Computed values

| crystal | case | method | remark | (+2/0) charge transition level above the Si VBM [eV] |
|---|---|---|---|---|
| regular Si-Si bond near the interface of SiO2 on Si(001) under 1.5% biaxial compression | depth 1.5 Å in Si (interface 1), 1 O + 3 Si coordination | HISS | one site in one model; one charge is only metastable; a lower state of another sort isn't counted; the same calculation in HSE06 missed its lab check | -0.50 |